DFT results

* a-InZnO (In:Zn = 1:5), O atom (bonded to 4 Zn; 3.84 Å from the defect) at interstitial H (charge +1; as a hydroxyl; nearest metals Zn at 2.4 Å, Zn at 2.4 Å, Zn at 2.4 Å, Zn at 2.5 Å and Zn at 2.5 Å): DFT-r2SCAN (remark: such values missed their lab check; a learned potential made the glass) oxygen-17 quadrupolar coupling C_Q 2.73 MHz, EFG asymmetry parameter η 0.64
* amorphous mixed oxide of indium, gallium and zinc in the atomic proportions 2:1:1, O atom (bonded to 2 In and 1 Ga; 3.66 Å from the defect) at interstitial H (charge -1; as H on metal; nearest metals In at 1.9 Å, In at 2.0 Å, Ga at 3.2 Å, Ga at 3.3 Å and In at 3.3 Å): DFT-r2SCAN (remark: such values missed their lab check; a learned potential made the glass; usually not the lowest form at this charge) oxygen-17 quadrupolar coupling C_Q 4.63 MHz, EFG asymmetry parameter η 0.34
* InGaZnO₄ in a low-density amorphous state at 4.75 g/cm³, O atom (bonded to 1 In and 2 Ga; 3.47 Å from the defect) at interstitial H (charge -1; as a hydroxyl; nearest metals Ga at 2.3 Å, Zn at 2.5 Å, Ga at 2.7 Å, Ga at 2.8 Å and Zn at 3.0 Å): LAK on r2SCAN geometries (remark: such values missed their lab check; a learned potential made the glass; it may ionize in a larger cell; metals trap two of the electrons, and in HSE06 such forms are almost never as stable as charge +1; includes a lasting rearrangement of the glass) oxygen-17 quadrupolar coupling C_Q 4.82 MHz
* a-InGaO (In:Ga = 1:1), O atom (bonded to 1 In and 3 Ga at 1.92 to 2.19 Å), quenched structure 1, no defects: r2SCAN with semicore states (remark: such values missed their lab check; a learned potential made the glass; the sign means little, as η is near 1) oxygen-17 quadrupolar coupling C_Q -1.57 MHz
* amorphous mixed oxide of indium, gallium and zinc in the atomic proportions 2:2:1, O atom (bonded to 3 In and 1 Zn at 2.01 to 2.26 Å), quenched structure 1, no defects: HSE06 on r2SCAN geometries (remark: such values missed their lab check; a learned potential made the glass) oxygen-17 quadrupolar coupling C_Q -1.54 MHz
* amorphous mixed oxide of indium, gallium and zinc in the atomic proportions 3:1:1, O atom (bonded to 2 In and 1 Ga at 1.82 to 2.21 Å), quenched structure 4, no defects: r2SCAN with semicore states (remark: such values missed their lab check; a learned potential made the glass; the sign means little, as η is near 1) oxygen-17 quadrupolar coupling C_Q -2.85 MHz
* amorphous mixed oxide of indium, gallium and zinc in the atomic proportions 4:2:3, O atom (bonded to 2 In, 1 Ga and 1 Zn; to 3 In and 1 Zn without the defect; 2.10 Å from the defect) at an O vacancy (charge +2; the missing O was bonded to 1 Ga and 2 Zn; nearest metals Zn at 2.0 Å, Ga at 2.1 Å, Zn at 2.3 Å, In at 3.5 Å and Ga at 3.6 Å): DFT-r2SCAN (remark: such values missed their lab check; a learned potential made the glass) oxygen-17 quadrupolar coupling C_Q 3.21 MHz, EFG asymmetry parameter η 0.60
* a-GaZnO (Ga:Zn = 1:1), O atom (bonded to 2 Ga and 1 Zn; 3.86 Å from the defect) at interstitial H (charge +1; as a hydroxyl; nearest metals Ga at 2.3 Å, Zn at 2.3 Å, Ga at 2.4 Å, Ga at 2.6 Å and Zn at 2.8 Å): DFT-r2SCAN (remark: such values missed their lab check; a learned potential made the glass) oxygen-17 quadrupolar coupling C_Q 6.31 MHz, EFG asymmetry parameter η 0.62
* amorphous mixed oxide of indium, gallium and zinc in the atomic proportions 5:1:3, O atom (bonded to 3 In and 1 Zn; 3.89 Å from the defect) at interstitial H (charge -1; as a hydroxyl; nearest metals In at 2.5 Å, In at 2.6 Å, In at 2.6 Å, In at 2.7 Å and Zn at 3.4 Å): LAK on r2SCAN geometries (remark: such values missed their lab check; a learned potential made the glass; it may ionize in a larger cell; metals trap two of the electrons, and in HSE06 such forms are almost never as stable as charge +1; includes a lasting rearrangement of the glass) oxygen-17 quadrupolar coupling C_Q -1.99 MHz
* amorphous mixed oxide of indium, gallium and zinc in the atomic proportions 2:1:3, O atom (bonded to 2 In and 2 Zn at 1.96 to 2.51 Å), quenched structure 2, no defects: HSE06 on r2SCAN geometries (remark: such values missed their lab check; a learned potential made the glass; the sign means little, as η is near 1) oxygen-17 quadrupolar coupling C_Q 3.27 MHz
* amorphous-phase Ga₂O₃, O atom (bonded to 3 Ga; 3.14 Å from the defect) at an O vacancy holding two H (charge 0; as two H on metals; the missing O was bonded to 3 Ga; nearest metals Ga at 1.8 Å, Ga at 1.8 Å, Ga at 2.5 Å, Ga at 3.1 Å and Ga at 3.5 Å): HSE06 on r2SCAN geometries (remark: such values missed their lab check; a learned potential made the glass) oxygen-17 quadrupolar coupling C_Q 6.25 MHz
* amorphous mixed oxide of indium, gallium and zinc in the atomic proportions 1:3:6, O atom (bonded to 1 In and 2 Ga; 2.81 Å from the defect) at interstitial H (charge -1; as a hydroxyl; nearest metals Zn at 2.4 Å, Zn at 2.4 Å, Zn at 2.6 Å, Ga at 2.7 Å and Ga at 2.8 Å): HSE06 on r2SCAN geometries (remark: such values missed their lab check; a learned potential made the glass; metals trap two of the electrons, and in HSE06 such forms are almost never as stable as charge +1; includes a lasting rearrangement of the glass) oxygen-17 quadrupolar coupling C_Q 5.76 MHz